First-principles data

* tetragonal Ta₄NiCo [I422, No. 97], +0.5% uniaxial strain along [001]: BEEF-vdW D(E) averaged from about 0.2 eV below to about 0.2 eV above E_F 0.964 states/eV per atom, strain energy per atom 0.361 meV/atom, σ (uniaxial, tension positive) 1.526 GPa